Computed values

We ran RPBE on C11b MoSi$_{2}$ with Co substituted on Si sites at the (114)[1$\bar{1}$0] symmetric tilt grain boundary (one solute atom per 0.81 nm²) (remark: not checked against measurements; the fracture surfaces are metastable) and found that its Rice-Wang change in the work of separation per solute atom (negative if embrittling) (solute at its most stable site on either fracture surface) is 1.42 eV.

When gaseous WHCl5 (name: pentachlorohydridotungsten) is calculated with G0W0@ωB97X-D3(BJ)//ωB97X-D3(BJ) (remark: not checked against measurements), the binding energy of occupied level 1 (counted from the highest, with levels of like energy grouped) is 10.8 eV, the binding energy of occupied level 2 (counted from the highest, with levels of like energy grouped) is 11.6 eV, the binding energy of occupied level 3 (counted from the highest, with levels of like energy grouped) is 12.0 eV, the binding energy of occupied level 4 (counted from the highest, with levels of like energy grouped) is 13.3 eV, the binding energy of occupied level 5 (counted from the highest, with levels of like energy grouped) is 13.5 eV and the binding energy of occupied level 6 (counted from the highest, with levels of like energy grouped) is 14.2 eV.